Computed values

compound & system & functional & remark & shift of the electron barrier (doped less clean) [eV] \\
\hline
Be substituting for In at the Au(001)/InP(001) interface & 2D concentration of 1.43×10¹⁴ atoms per cm² & DFT (r2SCAN) & an idealized interface; this method failed its lab check on Si and Ge & 0.48 \\
Ga_Ge at the NiGe(212)/Ge(001) interface & 2D concentration of 0.78×10¹⁴ atoms per cm² & DFT (r2SCAN) & the Fermi level reaches a band edge; an idealized interface; this method failed its lab check & 0.01 \\
Te in place of Ge at the interface of NiGe(101) on Ge(111) & 1.79×10¹⁴ per cm² & hybrid DFT (HSE06) & a coarse k-mesh; an idealized interface; the same calculation in r2SCAN failed its lab check & -0.07 \\
F on an interstitial site at the C54-TiSi2(311)/Si(111) interface & 2D concentration of 1.3×10¹⁴ atoms per cm² & hybrid DFT (HSE06) & another sort of site lies lower; an idealized interface; the same calculation in r2SCAN failed its lab check & 0.01 \\
Sn in place of Si at the interface of MoSi2(110) on Si(111) & 0.49×10¹⁴ per cm² & DFT (r2SCAN) & a nearly equal site gives another shift; an idealized interface; this method failed its lab check & -0.01 \\
C54-TiSi2(010)/Si(001) interface with Sn substituted for Si & 2D concentration of 1.35×10¹⁴ atoms per cm² & hybrid DFT (HSE06) & an idealized interface; the same calculation in r2SCAN failed its lab check & -0.02 \\
Cl interstitial at the ZrSi2/Si interface with ZrSi2(010) ∥ Si(001) & 2D concentration of 1.69×10¹⁴ atoms per cm² & DFT (r2SCAN) & another sort of site lies lower; a lone dopant may differ; an idealized interface; this method failed its lab check & 0.11 \\
H as an interstitial at the interface of PtSi(001) on Si(001) & 0.84×10¹⁴ per cm² & DFT (r2SCAN) & another sort of site lies lower; the Fermi level reaches a band edge; an idealized interface; this method failed its lab check & -0.02 \\
Te_Si at the NiSi2(001)/Si(001) interface & 2D concentration of 0.84×10¹⁴ atoms per cm² & DFT (r2SCAN) & the Fermi level reaches a band edge; an idealized interface; this method failed its lab check & -0.24 \\
Al(001)/Ge(001) interface with In on the Ge site & 2D concentration of 1.55×10¹⁴ atoms per cm² & DFT (r2SCAN) & an idealized interface; this method failed its lab check & 0.09 \\
C49-TiSi2(010)/Si(001):Zr_Ti, interface site & 2D concentration of 0.84×10¹⁴ atoms per cm² & DFT (r2SCAN) & an idealized interface; this method failed its lab check & 0.01 \\
Cl interstitial at the MoSi2/Si interface with MoSi2(001) ∥ Si(110) & 2D concentration of 1.59×10¹⁴ atoms per cm² & hybrid DFT (HSE06) & another sort of site lies lower; a lone dopant may differ; an idealized interface; the same calculation in r2SCAN failed its lab check & -0.24 \\
F interstitial at the NiSi/Si interface with NiSi(212) ∥ Si(001) & 2D concentration of 1.69×10¹⁴ atoms per cm² & hybrid DFT (HSE06) & another sort of site lies lower; a lone dopant may differ; an idealized interface; the same calculation in r2SCAN failed its lab check & 0.12 \\
Al(001)/GaAs(001) interface with As termination and Be on the Ga site & 2D concentration of 1.56×10¹⁴ atoms per cm² & hybrid DFT (HSE06) & an idealized interface; the same calculation in r2SCAN failed its lab check on Si and Ge & 0.53 \\
S substituting for N at the TiN(111)/GaN(10-10) interface & 2D concentration of 3.03×10¹⁴ atoms per cm² & hybrid DFT (HSE06) & a lone dopant may differ; an idealized interface; the same calculation in r2SCAN failed its lab check on Si and Ge & -0.66 \\
Bi_Si at the MoSi2(110)/Si(111) interface & 2D concentration of 0.49×10¹⁴ atoms per cm² & DFT (r2SCAN) & an idealized interface; this method failed its lab check & -0.06 \\
S_C at the Mo(110)/4H-SiC(0001) interface & 2D concentration of 1.22×10¹⁴ atoms per cm² & DFT (r2SCAN) & a lone dopant may differ; an idealized interface; this method failed its lab check on Si and Ge & -0.20 \\
H as an interstitial at the interface of TiN(001) on In0.5Ga0.5As(001) & 0.72×10¹⁴ per cm² & DFT (r2SCAN) & the Fermi level reaches a band edge; an idealized interface; this method failed its lab check on Si and Ge & 0.21 \\
platinum substitution for nickel at the NiSi(001)/Si(001) interface & 2D concentration of 1.12×10¹⁴ atoms per cm² & DFT (r2SCAN) & an idealized interface; this method failed its lab check & -0.01 \\
Sn in place of Ge at the interface of TiGe2(010) on Ge(001) & 1.24×10¹⁴ per cm² & hybrid DFT (HSE06) & an idealized interface; the same calculation in r2SCAN failed its lab check & 0.03 \\
PtSi(110)/Si0.5Ge0.5(111) interface with Te substituted for Ge or Si & 2D concentration of 0.63×10¹⁴ atoms per cm² & DFT (r2SCAN) & a nearly equal site gives another shift; the Fermi level reaches a band edge; an idealized interface; this method failed its lab check & -0.08 \\
Ti5Si3(0001)/Si0.5Ge0.5(111) interface with Sn substituted for Ge or Si & 2D concentration of 1.88×10¹⁴ atoms per cm² & hybrid DFT (HSE06) & another sort of site lies lower; an idealized interface; the same calculation in r2SCAN failed its lab check & -0.07 \\
C_Si at the CoSi2(110)/Si(110) interface & 2D concentration of 1.59×10¹⁴ atoms per cm² & DFT (r2SCAN) & another sort of site lies lower; a lone dopant may differ; an idealized interface; this method failed its lab check & 0.02 \\
Sc in place of Ni at the interface of NiSi(001) on Si(001) & 0.56×10¹⁴ per cm² & DFT (r2SCAN) & another sort of site lies lower; a nearly equal site gives another shift; an idealized interface; this method failed its lab check & -0.11 \\
interfacial hydrogen interstitial in the ZrB2(0001)/GaN(0001) contact & 2D concentration of 2.85×10¹⁴ atoms per cm² & hybrid DFT (HSE06) & a lone dopant may differ; an idealized interface; the same calculation in r2SCAN failed its lab check on Si and Ge & -0.33 \\
TiN(001)/In0.5Ga0.5As(001) interface with Mg substituted for Ga or In & 2D concentration of 0.72×10¹⁴ atoms per cm² & DFT (r2SCAN) & the Fermi level reaches a band edge; includes band bending; an idealized interface; this method failed its lab check on Si and Ge & 0.58 \\
Sb_(Ge,Si) at the C49-TiSi2(010)/Si0.5Ge0.5(001) interface & 2D concentration of 1.62×10¹⁴ atoms per cm² & DFT (r2SCAN) & a lone dopant may differ; an idealized interface; this method failed its lab check & 0.08 \\
molybdenum substitution for cobalt at the CoSi2(110)/Si(110) interface & 2D concentration of 0.8×10¹⁴ atoms per cm² & DFT (r2SCAN) & another sort of site lies lower; an idealized interface; this method failed its lab check & -0.03 \\
H interstitial at the B-type CoSi2(111)/Si(111) interface & 2D concentration of 1.95×10¹⁴ atoms per cm² & DFT (r2SCAN) & a lone dopant may differ; an idealized interface; this method failed its lab check & 0.16 \\
NiSi(100) film on Si(111) substrate, Zr on the Ni site at the interface & 2D concentration of 1.3×10¹⁴ atoms per cm² & DFT (r2SCAN) & another sort of site lies lower; an idealized interface; this method failed its lab check & 0.08 \\
As_Si at the Ti5Si3(10-11)/Si(001) interface & 2D concentration of 1.69×10¹⁴ atoms per cm² & hybrid DFT (HSE06) & another sort of site lies lower; an idealized interface; the same calculation in r2SCAN failed its lab check & -0.02 \\
As in place of Si at the interface of C49-TiSi2(010) on Si(001) & 1.69×10¹⁴ per cm² & hybrid DFT (HSE06) & an idealized interface; the same calculation in r2SCAN failed its lab check & 0.10 \\